First-principles data

Ga$_{2}$InPd$_{4}$Sc (space group P4/mmm, No. 123) / OFR2 / volume per atom: 15.7 A^3/atom
CuLa$_{2}$OsSi$_{6}$ (space group Amm2, No. 38) / HSE03 / volume per atom: 17.9 A^3/atom
MoNb$_{5}$ (space group Cmmm, No. 65), uniaxial strain ∥ [010]: -2.4% / HSE06 / volume per atom: 17.3 A^3/atom
BaNNi$_{2}$Si$_{2}$ (space group I4/mmm, No. 139) / GGA-PBEsol / volume per atom: 15.2 A^3/atom
C$_{3}$Nb$_{2}$Ta (space group P$\bar{6}$2c, No. 190) / HSE12 / volume per atom: 11.9 A^3/atom
MoTa$_{10}$W (space group C2/m, No. 12) / GGA-PBEsol / volume per atom: 17.2 A^3/atom
zinc tin trioxide (ZnSnO$_{3}$) (space group R32, No. 155) / GGA-PBEsol / volume per atom: 11.4 A^3/atom
NV$_{2}$Zn (space group R$\bar{3}$m, No. 166) / PET-OMat-S (machine-learned potential) / volume per atom: 11.9 A^3/atom
Rb2BiOF5 (space group I4mm) / LDA / volume per atom: 18.1 A^3/atom
ZnAl2SnO6 (space group R3) / BLYP / volume per atom: 10.4 A^3/atom
TaRh2Al (space group Fm-3m) / WC / volume per atom: 14.9 A^3/atom
In2Ga3N5 (space group I-4m2) / HSE06 / volume per atom: 12.9 A^3/atom
Zr4IrGa (space group I422) / LDA / volume per atom: 18.9 A^3/atom
Cd3Ga3Sb3SeS2 (space group Cm) / r2SCAN+rVV10+SOC / volume per atom: 27.3 A^3/atom
HfIr$_{2}$Sc (space group P4/mmm, No. 123) / GGA-PBEsol / volume per atom: 16.7 A^3/atom
InMg$_{2}$Rh$_{3}$ (space group Cmmm, No. 65), uniaxial strain ∥ [100]: -2.25% / LDA / volume per atom: 14.8 A^3/atom